DFT results

CsAlGeSe3 (space group Cmcm, #63)
functional: hybrid DFT (HSE06)
theoretical min. direct gap: 1.48 eV
theoretical band-gap energy (incl. SOC): 1.28 eV